{"formula": "a-InGaZnO4 (cooling rate 270 K/ps)", "case": "Ga atom (bonded to 5 O; to 6 O without the defect; 2.25 Å from the defect) at interstitial H (charge -1; as a hydroxyl; nearest metals Ga at 2.2 Å, Ga at 2.3 Å, Ga at 2.6 Å, Zn at 2.7 Å and Ga at 2.8 Å)", "xc": "LAK on r2SCAN geometries", "remark": "such values missed their lab check; a learned potential made the glass; metals trap two of the electrons, and in HSE06 such forms are almost never as stable as charge +1; includes a lasting rearrangement of the glass", "quadrupole coupling C_Q of ⁷¹Ga [MHz]": 17.3}